Relaxed structures from a DFT study of Pb on Te's site in free-standing monolayer 2H-MoTe2

They can include metastable forms and reference structures, such as a clean host or a free molecule. Learned potentials proposed many of the starting structures, and made any amorphous part.

A slab (Mo36PbTe71, charge +1, net moment 1 μB), relaxed in rev-vdW-DF2:
108
Lattice="21.2289 0 0 -10.6145 18.3848 0 0 0 20" pbc="T T F"
Te 0.015 2.049 7.827
Te 1.791 5.102 7.945
Te 8.861 17.358 7.945
Te 10.616 2.047 8.018
Te 3.539 2.067 7.95
Te 7.081 2.051 8.003
Te 14.152 2.05 8.004
Te 17.7 2.06 7.951
Te -1.769 5.06 7.99
Te 5.321 5.115 7.999
Te 8.854 5.111 8.014
Te 12.386 5.11 8.019
Te 15.923 5.104 8.013
Te -3.542 8.155 8.016
Te 0 8.159 8.005
Te 3.548 8.173 8.001
Te 7.085 8.176 8.013
Te 10.62 8.173 8.025
Te 14.153 8.169 8.027
Te -5.315 11.231 8.03
Te -1.777 11.227 8.017
Te 1.768 11.231 8.009
Te 5.312 11.235 8.016
Te 8.85 11.234 8.017
Te 12.383 11.235 8.027
Te -7.092 14.303 8.016
Te -3.55 14.298 8.017
Te -0.007 14.296 8.016
Te 3.537 14.296 8.005
Te 7.081 14.293 8.001
Te 10.612 14.299 8.011
Te -8.887 17.384 7.987
Te -5.321 17.371 8.006
Te -1.775 17.366 8.01
Te 1.765 17.365 8.006
Te 5.308 17.364 8.001
Mo 21.145 0.138 9.725
Mo -1.676 2.924 9.728
Mo 1.703 3.039 9.717
Mo 3.499 0.048 9.781
Mo 7.065 0.013 9.814
Mo 10.612 0 9.821
Mo 14.156 0.01 9.81
Mo 17.745 0.028 9.768
Mo 15.954 3.047 9.807
Mo 5.289 3.067 9.798
Mo 8.841 3.07 9.825
Mo 12.393 3.068 9.827
Mo 0.026 6.073 9.78
Mo 3.53 6.114 9.797
Mo 7.083 6.133 9.822
Mo 10.618 6.128 9.833
Mo 14.156 6.121 9.833
Mo 17.707 6.095 9.815
Mo -1.769 9.172 9.821
Mo 1.775 9.178 9.813
Mo 5.311 9.186 9.823
Mo 8.848 9.195 9.832
Mo 12.386 9.193 9.84
Mo 15.926 9.179 9.838
Mo -0.002 12.246 9.823
Mo -3.542 12.255 9.831
Mo 3.537 12.255 9.82
Mo 7.084 12.262 9.825
Mo 10.609 12.261 9.832
Mo 14.144 12.266 9.837
Mo -5.327 15.331 9.822
Mo -1.78 15.325 9.823
Mo 1.773 15.323 9.818
Mo 5.318 15.317 9.809
Mo 12.362 15.349 9.814
Mo 8.845 15.355 9.805
Te 10.614 2.043 11.632
Te 14.174 2.041 11.627
Te 17.763 2.018 11.603
Te 3.467 2.064 11.589
Te 7.053 2.051 11.625
Te -1.71 4.999 11.566
Te 1.752 5.045 11.593
Te 5.302 5.106 11.616
Te 8.844 5.107 11.641
Te 12.387 5.102 11.646
Te 15.936 5.088 11.63
Te -3.522 8.138 11.636
Te 0.006 8.126 11.606
Te 3.535 8.15 11.623
Te 7.075 8.171 11.64
Te 10.614 8.171 11.647
Te 14.157 8.164 11.649
Te -5.309 11.234 11.642
Te -1.769 11.22 11.634
Te 1.77 11.222 11.629
Te 5.307 11.235 11.631
Te 8.843 11.239 11.645
Te 12.38 11.242 11.648
Te -7.099 14.329 11.636
Te -3.552 14.308 11.634
Te -0.002 14.299 11.626
Te 3.544 14.303 11.626
Te 7.085 14.317 11.626
Te 10.604 14.319 11.628
Te -5.347 17.392 11.607
Te -1.782 17.371 11.63
Te 1.775 17.367 11.627
Te 5.339 17.381 11.591
Te 8.858 17.431 11.605
Te -8.915 17.465 11.566
Pb 0.015 2.049 12.173

A slab (Mo36PbTe71, net moment 2 μB), relaxed in rev-vdW-DF2:
108
Lattice="21.2289 0 0 -10.6145 18.3848 0 0 0 20" pbc="T T F"
Te 0 2.044 7.897
Te 7.076 2.047 8.015
Te 10.614 2.045 8.025
Te 14.153 2.047 8.015
Te 3.533 2.053 7.977
Te 17.695 2.053 7.978
Te -1.775 5.098 7.977
Te 1.775 5.097 7.978
Te 5.307 5.107 8.015
Te 8.846 5.108 8.024
Te 12.383 5.107 8.025
Te 15.922 5.106 8.016
Te -3.541 8.168 8.015
Te 0 8.167 8.011
Te 3.541 8.169 8.015
Te 7.077 8.171 8.025
Te 10.614 8.171 8.029
Te 14.152 8.171 8.024
Te -5.309 11.234 8.025
Te -1.77 11.235 8.016
Te 1.77 11.235 8.017
Te 5.309 11.234 8.025
Te 8.846 11.234 8.024
Te 12.383 11.234 8.025
Te -7.08 14.298 8.015
Te -3.54 14.299 8.017
Te 0 14.3 8.021
Te 3.539 14.299 8.016
Te 7.08 14.298 8.015
Te 10.615 14.298 8.014
Te -8.858 17.363 7.978
Te -5.312 17.366 8.012
Te -1.77 17.365 8.017
Te 1.769 17.365 8.017
Te 5.311 17.365 8.012
Te 8.857 17.364 7.977
Mo -0.001 0.074 9.748
Mo -1.707 3.029 9.747
Mo 1.706 3.028 9.747
Mo 3.509 0.016 9.796
Mo 7.072 0.004 9.822
Mo 10.614 -0.002 9.829
Mo 14.157 0.004 9.823
Mo 17.719 0.016 9.796
Mo 5.289 3.06 9.814
Mo 8.84 3.065 9.833
Mo 12.39 3.064 9.833
Mo 15.94 3.059 9.814
Mo -3.524 6.114 9.814
Mo 0 6.096 9.796
Mo 3.525 6.114 9.814
Mo 7.074 6.126 9.832
Mo 10.614 6.127 9.837
Mo 14.155 6.127 9.832
Mo -5.305 9.187 9.833
Mo -1.77 9.187 9.822
Mo 1.77 9.187 9.822
Mo 5.304 9.187 9.833
Mo 8.845 9.193 9.837
Mo 12.385 9.192 9.837
Mo -7.08 12.261 9.833
Mo -3.537 12.257 9.829
Mo 0 12.253 9.827
Mo 3.537 12.258 9.83
Mo 7.08 12.261 9.833
Mo 10.614 12.259 9.832
Mo -8.851 15.338 9.814
Mo -5.313 15.322 9.823
Mo -1.773 15.323 9.827
Mo 1.773 15.323 9.827
Mo 5.312 15.322 9.822
Mo 8.852 15.339 9.814
Te 3.47 2.043 11.604
Te 7.055 2.043 11.633
Te 10.614 2.042 11.639
Te 14.173 2.043 11.634
Te 17.759 2.043 11.604
Te -1.735 5.049 11.604
Te 1.736 5.049 11.604
Te 5.293 5.098 11.629
Te 8.841 5.104 11.645
Te 12.388 5.104 11.645
Te 15.937 5.098 11.629
Te 0 8.144 11.616
Te -3.528 8.152 11.633
Te 3.528 8.152 11.634
Te 7.072 8.168 11.645
Te 10.614 8.171 11.647
Te 14.157 8.168 11.645
Te -5.306 11.235 11.639
Te -1.768 11.228 11.637
Te 1.768 11.228 11.637
Te 5.306 11.236 11.639
Te 8.845 11.24 11.645
Te 12.383 11.24 11.645
Te -7.088 14.317 11.634
Te -3.544 14.304 11.637
Te 0 14.3 11.634
Te 3.544 14.304 11.637
Te 7.088 14.318 11.633
Te 10.614 14.316 11.629
Te -8.881 17.421 11.604
Te -5.332 17.378 11.616
Te -1.776 17.367 11.637
Te 1.776 17.366 11.636
Te 5.331 17.377 11.616
Te 8.879 17.422 11.604
Pb 0 2.043 12.103

A slab (Mo36PbTe71, charge -1, net moment 1 μB), relaxed in rev-vdW-DF2:
108
Lattice="21.2289 0 0 -10.6145 18.3848 0 0 0 20" pbc="T T F"
Te 0.007 2.048 7.96
Te 7.083 2.043 8.035
Te 10.615 2.042 8.042
Te 14.146 2.04 8.032
Te 17.674 2.033 7.986
Te 3.554 2.051 8.001
Te -1.756 5.08 8.031
Te 1.783 5.115 8.003
Te 5.318 5.113 8.028
Te 8.853 5.109 8.045
Te 12.389 5.108 8.047
Te 15.93 5.101 8.038
Te -3.533 8.163 8.044
Te 0.002 8.169 8.031
Te 3.542 8.177 8.036
Te 7.082 8.177 8.045
Te -1.773 11.232 8.045
Te 1.765 11.235 8.038
Te 5.307 11.237 8.043
Te 8.849 11.241 8.047
Te -7.081 14.308 8.043
Te -3.542 14.298 8.045
Te -0.007 14.295 8.04
Te 3.527 14.293 8.032
Te 7.071 14.296 8.032
Te 10.614 14.311 8.038
Te -8.862 17.389 8.031
Te -5.307 17.366 8.029
Te -1.77 17.36 8.037
Te 1.758 17.357 8.032
Te 5.289 17.353 8.021
Te 8.828 17.356 7.987
Te 10.621 8.176 8.054
Te 14.159 8.171 8.056
Te -5.309 11.235 8.054
Te 12.386 11.242 8.056
Mo 3.552 0.031 9.827
Mo 17.685 -0.002 9.812
Mo 21.151 0.061 9.776
Mo 15.933 3.046 9.832
Mo 19.47 2.967 9.777
Mo 1.764 3.057 9.781
Mo 5.308 3.069 9.831
Mo -3.527 6.112 9.84
Mo 0.031 6.124 9.829
Mo 3.543 6.127 9.831
Mo 7.082 6.132 9.849
Mo -1.763 9.187 9.85
Mo 1.767 9.194 9.844
Mo 3.532 12.257 9.848
Mo -8.853 15.34 9.84
Mo -5.309 15.329 9.849
Mo 1.763 15.317 9.845
Mo 5.295 15.316 9.837
Mo 8.836 15.341 9.832
Mo -3.537 18.382 9.843
Mo -0.003 18.38 9.847
Mo 3.527 18.378 9.837
Mo 8.848 3.064 9.851
Mo 12.386 3.061 9.851
Mo 10.621 6.129 9.859
Mo 14.161 6.12 9.856
Mo -5.297 9.189 9.861
Mo 5.308 9.195 9.851
Mo 8.849 9.199 9.859
Mo 12.389 9.196 9.864
Mo -7.074 12.268 9.861
Mo -3.537 12.257 9.857
Mo -0.001 12.255 9.851
Mo 7.075 12.261 9.851
Mo 10.611 12.27 9.856
Mo -1.771 15.321 9.851
Te 7.064 2.043 11.649
Te 14.167 2.034 11.648
Te 17.729 2.014 11.64
Te 3.501 2.059 11.635
Te -1.725 5.023 11.604
Te 1.765 5.064 11.633
Te 5.302 5.104 11.645
Te 0.006 8.152 11.65
Te 7.076 14.317 11.648
Te -8.894 17.446 11.603
Te -5.319 17.378 11.649
Te 5.309 17.365 11.634
Te 8.84 17.414 11.638
Te 10.615 2.039 11.658
Te 8.845 5.105 11.661
Te 12.392 5.1 11.664
Te 15.943 5.084 11.65
Te -3.52 8.146 11.66
Te 3.532 8.16 11.65
Te 7.075 8.172 11.662
Te 10.617 8.173 11.668
Te 14.163 8.164 11.667
Te -5.305 11.237 11.667
Te -1.767 11.228 11.661
Te 1.768 11.23 11.658
Te 5.304 11.238 11.658
Te 8.844 11.247 11.664
Te 12.382 11.248 11.666
Te -7.089 14.328 11.659
Te -3.544 14.305 11.661
Te -0.003 14.298 11.659
Te 3.535 14.3 11.655
Te 10.606 14.331 11.65
Te -1.774 17.365 11.658
Te 1.767 17.361 11.654
Pb 0.018 2.054 12.04

A slab (Mo36PbTe71, charge -2), relaxed in rev-vdW-DF2:
108
Lattice="21.2289 0 0 -10.6145 18.3848 0 0 0 20" pbc="T T F"
Te 0 2.043 8.026
Te 3.545 2.03 8.028
Te 7.078 2.036 8.048
Te 14.151 2.036 8.047
Te 17.684 2.031 8.027
Te -1.762 5.119 8.028
Te 1.762 5.12 8.027
Te 5.3 5.103 8.046
Te 15.93 5.103 8.045
Te -3.533 8.177 8.047
Te 0.001 8.186 8.033
Te 3.534 8.177 8.047
Te -1.767 11.243 8.047
Te 1.767 11.243 8.047
Te -7.07 14.302 8.049
Te -3.532 14.298 8.048
Te 0 14.3 8.047
Te 3.531 14.298 8.048
Te 7.07 14.302 8.049
Te 10.614 14.309 8.048
Te -8.831 17.364 8.029
Te -5.296 17.357 8.036
Te -1.765 17.358 8.048
Te 1.764 17.359 8.048
Te 5.296 17.357 8.036
Te 8.832 17.365 8.03
Te 10.614 2.039 8.054
Te 8.843 5.103 8.058
Te 12.386 5.103 8.058
Te 7.072 8.171 8.058
Te 10.615 8.171 8.061
Te 14.158 8.171 8.058
Te -5.305 11.238 8.054
Te 5.305 11.238 8.054
Te 8.844 11.24 8.059
Te 12.385 11.24 8.059
Mo 0.002 0.003 9.804
Mo -1.768 3.063 9.802
Mo 1.768 3.065 9.802
Mo 5.306 3.055 9.846
Mo 15.923 3.055 9.845
Mo -3.53 6.133 9.845
Mo 3.53 6.134 9.845
Mo 0 6.159 9.843
Mo -8.837 15.327 9.848
Mo 8.837 15.327 9.847
Mo -7.052 18.371 9.845
Mo 7.051 18.372 9.845
Mo 8.845 3.056 9.861
Mo 12.384 3.056 9.861
Mo 7.07 6.124 9.859
Mo 10.614 6.125 9.865
Mo 14.16 6.124 9.859
Mo -5.3 9.197 9.861
Mo -1.761 9.205 9.853
Mo 1.762 9.205 9.853
Mo 5.3 9.197 9.861
Mo 8.843 9.195 9.866
Mo 12.387 9.194 9.866
Mo -7.07 12.261 9.863
Mo -3.533 12.26 9.86
Mo 0 12.264 9.858
Mo 3.533 12.26 9.86
Mo 7.069 12.262 9.863
Mo 10.614 12.265 9.861
Mo -5.294 15.32 9.855
Mo -1.764 15.318 9.859
Mo 1.764 15.318 9.859
Mo 5.293 15.321 9.855
Mo -3.531 18.373 9.854
Mo 0 18.378 9.859
Mo 3.531 18.373 9.854
Te 3.493 2.037 11.644
Te 17.736 2.037 11.644
Te -1.74 5.072 11.642
Te 1.74 5.073 11.642
Te -8.862 17.407 11.645
Te 8.862 17.407 11.644
Te 7.061 2.035 11.661
Te 10.615 2.037 11.669
Te 14.167 2.035 11.661
Te 5.285 5.095 11.654
Te 8.838 5.101 11.668
Te 12.392 5.101 11.667
Te 15.944 5.095 11.654
Te -3.523 8.163 11.661
Te 0 8.175 11.663
Te 3.524 8.163 11.661
Te 7.067 8.167 11.668
Te 10.615 8.171 11.671
Te 14.162 8.167 11.667
Te -5.302 11.238 11.67
Te -1.767 11.237 11.667
Te 1.766 11.237 11.667
Te 5.302 11.238 11.67
Te 8.844 11.245 11.669
Te 12.385 11.245 11.669
Te -7.076 14.316 11.664
Te -3.535 14.301 11.668
Te 0 14.3 11.671
Te 3.535 14.301 11.668
Te 7.076 14.317 11.663
Te 10.614 14.326 11.657
Te -5.304 17.362 11.664
Te -1.769 17.361 11.668
Te 1.769 17.361 11.668
Te 5.304 17.362 11.663
Pb 0.001 2.046 11.974
